Formula & Symmetry & System & Theory & Result \\
\hline
Pd2AgCu2In & P-6m2 & at 8 GPa & PBEsol & D(E) averaged from about 0.2 eV below to about 0.2 eV above E$_F$ 0.349 states/eV per atom \\
CaK$_2$I$_4$ & C2/m, #12 & at the lattice parameters of CaTl$_2$I$_4$ & evGW0@r2SCAN & calculated min. direct gap 6.155 eV \\
Ba2BiPO6 & Fm-3m & - & r2SCAN & Debye temperature from elastic constants 442.8 K \\
Li$_2$PtH$_6$ & Fm$\bar{3}$m, #225 & - & DD-RSH-CAM & calculated energy band gap 4.60 eV \\